crystal, case, theory, remark, result
amorphous InGaZnO4 with a low mass density of 5.24 g cm⁻³, metal with a share of the trapped electrons at an O vacancy holding one H (charge -1; with two electrons trapped on metals), DFT-r2SCAN, such values missed their lab check; a learned potential made the glass; some sites may ionize in a larger cell; most sites are probably less stable than at charge +1, mean absolute ⁶⁷Zn quadrupolar coupling constant C_Q over 8 sites where that atom is Zn 22.4 MHz; minimum magnitude of the ⁶⁷Zn quadrupolar coupling constant C_Q over 8 sites where that atom is Zn 9.0 MHz; maximum absolute nuclear quadrupole coupling constant C_Q of zinc-67 among 8 sites where that atom is zinc 46.0 MHz; 1σ width of the distribution of zinc-67 quadrupolar coupling (C_Q) magnitudes over 8 Zn sites 12.8 MHz; absolute ⁷¹Ga C_Q (mean of 7 sites where that metal is Ga) 22.0 MHz; min abs(C_Q) of ⁷¹Ga for 7 sites with Ga as that atom 8.0 MHz
CH3C(C)CH2* → CH3C(C)CH* + H* on the Si-terminated TaSi2(10-12) surface, -, harmonic transition-state theory on r2SCAN+rVV10//rev-vdW-DF2, the same calculation in rev-vdW-DF2 missed its lab check on barriers; the surface itself rearranges, log10 of the rate constant of the forward reaction in s⁻¹ at 200 °C 6.5; log10 of the rate constant of the forward reaction in s⁻¹ at 300 °C 7.6; log10 of the rate constant of the forward reaction in s⁻¹ at 400 °C 8.4
reaction MoOF4(g) + 2 Al(CH3)3(g) → Mo(s) + 2 Al(CH3)F2(g) + CO(g) + 3 CH4(g), -, CCSD(T) with measured sublimation enthalpies, -, heat of reaction at 298 K (ΔH) -6.35 eV
O-vacancy defect in an a-In-Ga-O film composition of In:Ga = 1:5 (atomic), "180-atom sample no. 6, Fermi level at the conduction band minimum, against ½O2", DD-PBE0, a learned potential made the glass; not checked against measurements; corrected for the glass's own relaxation, "E_f + Em (lowest formation energy, long-range migration barrier), q = +2 5.76 eV"
decomposition of surface-bound MoO(OH)Cl2 to surface-bound MoOCl2 and OH on silicon-terminated tetragonal MoSi2(112), -, optB88-vdW//rev-vdW-DF2, the same calculation in rev-vdW-DF2 missed its lab check, activation energy (Ea) relative to the adsorbed reactant state 0.10 eV
the Si vacancy on Si-terminated I4/mmm Pt2Si(001), "ideal cut, lowest-energy termination", RPBE, not checked against measurements; this ideal face wouldn't be stable in equilibrium, E_f^eff at 300 °C (relative to stoichiometric bulk) -0.33 eV
clean (110)-oriented RuAl surface, "surface Al atom (bonded to 6 Ru and 2 Al, and to Nb of the adsorbate; 0.3 Å below the adsorbate-free surface's top heavy atom) beside intact adsorbed NbCl5, coverage 1.00 per nm²", RPBE ΔSCF on r2SCAN+rVV10 geometries, "its lab check passed, but had no case like this; at best metastable, as a reacted form is lower", ΔBE(Al 2p3/2) vs. the substrate peak -0.24 eV
gaseous SiCl(SH), name: chloro(sulfanyl)silicon, r2SCAN-D4//ωB97X-D3(BJ), not checked against measurements, vertical ionisation energy (VIE) 9.20 eV; adiabatic ionization energy (AIE) 8.82 eV; vertical EA 0.77 eV; adiabatic electron affinity 1.11 eV; VDE of the anion 1.66 eV
polar orthorhombic (Pca21) HfO2 with uncompensated vacancies on 1.56% of the O sites, "(111) film at 0% biaxial strain, Hf32O63 cell, uniform polarization reversal with oxygen crossing the cation planes, through Pbcm", r2SCAN+rVV10, not checked against measurements, ferroelectric switching barrier 163.5 meV per formula unit; total energy change on polarization reversal with the dopant configuration frozen 0.0 meV per formula unit; spontaneous polarization Ps (half the switched charge along c) 67.5 μC/cm2; spontaneous polarization along the film normal 39.4 μC/cm2
isolated neutral Mg–Rb diatomic system, "lowest electronic state found, head-on collision, by centre-of-mass energy", scalar-relativistic r2SCAN, not checked against measurements, minimum interatomic separation R_min in a collision at 1 eV 2.716 Å; minimum interatomic separation R_min in a collision at 3 eV 2.197 Å; minimum interatomic separation R_min in a collision at 10 eV 1.696 Å; minimum interatomic separation R_min in a collision at 30 eV 1.343 Å; minimum interatomic separation R_min in a collision at 100 eV 0.984 Å; minimum interatomic separation R_min in a collision at 300 eV 0.714 Å
gas-phase dissociative ionization e⁻ + GeCp(OH) → Ge(OH) + Cp⁺ + 2 e⁻, -, CCSD(T)//ωB97X-D3(BJ), not checked against measurements, 0 K thermochemical limit for the reaction 11.23 eV
polar Pca2₁ Hf0.5Zr0.5O2 containing Sb on 6.25% of cation sites together with compensating O-site vacancies on 1.56% of O sites, "stress-free, one quasi-random Hf15Zr15Sb2O63 cell, uniform polarization reversal with oxygen crossing the cation planes, through Pbcm", DFT-PBEsol, the same calculation in r2SCAN+rVV10 missed its lab check; real films switch at far lower fields, "forward-switching intrinsic Ec, from the steepest gradient of the energy–polarization path 15.3 MV/cm; intrinsic coercive field for backward switching, from the steepest slope of the energy path 16.4 MV/cm"